Computed values

With the study of adsorption in BEEF-vdW (on RPBE's structures), we obtain for a (111) slab of full-Heusler Ga₂LiRh (slab: large) a σ_BEEF-vdW(ΔE_ads(C)) of 0.27 eV, a standard deviation σ_BEEF of the binding energy of adsorbed CH₃ of 0.11 eV and a BEEF-vdW error estimate for the adsorption energy of C relative to that of CH₃ of 0.27 eV. With the study of adsorption in BEEF-vdW (on RPBE's structures), we obtain for a (111) slab of MgPd₆Sb (Fm3̄m, cubic) (slab: large) a σ_BEEF-vdW(ΔE_ads(C)) of 0.40 eV, a standard deviation σ_BEEF of the binding energy of adsorbed CH₃ of 0.17 eV and a BEEF-vdW error estimate for the adsorption energy of C relative to that of CH₃ of 0.40 eV.